Calculated properties

Calculations on nitrogen at an interstitial site in Ti (P63/mmc, no. 194) (under 1 bar each of NH3 and H2, if no compound forms) with r2SCAN (remark: this method missed its lab check on heats of solution; beyond the dilute limit, so only a formal value) yield a log₁₀ solubility of N (N/host atomic ratio) at 100 °C of 49.3, a log₁₀ solubility of N (N/host atomic ratio) at 400 °C of 27.9 and a log₁₀ solubility of N (N/host atomic ratio) at 800 °C of 18.1.
Calculations on rutile TiO2 with 6 Ti replaced by Ge in a supercell of 8 formula units (one quasi-random cell, stress-free, space group Imm2, the ideal rutile cell's axes a ≤ b) with LDA (remark: not checked against measurements; undoped rutile TiO2 comes out much too soft; includes local shifts around the defects) yield a mean polar off-centring of titanium along the a axis of 0.000 angstrom, an average Ti polar off-centering along b of 0.000 angstrom, a site-averaged Ti polar displacement δ_c of 0.002 angstrom and a polarization estimated from nominal ionic charges of 0.7 μC cm⁻².